amorphous InGaZnO4, O vacancy (charge +1; the missing O was bonded to 3 In and 1 Ga; nearest metals In at 2.1 Å, In at 2.3 Å, Ga at 2.3 Å, In at 2.5 Å and Ga at 3.4 Å) / LAK on r2SCAN geometries (remark: not checked against measurements; a learned potential made the glass; it may ionize in a larger cell; this form is never the stable one in HSE06) / second-moment width √M_2 of the full In, Ga and H ESR hyperfine envelope 174.0 mT / RMS field spread σ_B of the whole In, Ga and H EPR hyperfine pattern about its center of gravity (largest single-nucleus contribution excluded) 105.2 mT / spin-density participation ratio normalised to a cell of about 170 atoms 0.175